DFT results

At the SOGGA11 level, MoRhPt2Al4 in P4mm shows an E_f of -0.8 eV per atom.
According to rSCAN, ZrTaFe2 in P4/mmm (remark: doubtful: it includes the strain energy of another functional's geometry) has an E_f of -0.1 eV per atom.
At the DFT-r2SCAN level, RbGeH2 in C2 shows an E_f of -0.2 eV per atom.
At the rMS-RPBEl level, YAg2Al intermetallic in P63/mmc (remark: doubtful: it includes the strain energy of another functional's geometry) shows an E_f of -0.4 eV per atom.
According to vdW-DF-cx, the barium magnesium sulfide BaMg2S3 in Immm (remark: doubtful: it includes the strain energy of another functional's geometry) has an E_f of -1.8 eV per atom.
According to DFT-r2SCAN, the platinum ruthenium nickel silicide PtRuNi2Si2 in P4mm has an E_f of -0.6 eV per atom.
At the DFT-r2SCAN level, W2IrRh5 in Amm2 shows an E_f of -0.3 eV per atom.
At the PET-OMat-S (machine-learned potential) level, the terbium manganese cobalt silicide Tb2MnCo3Si4 in C222 shows an E_f of -0.8 eV per atom.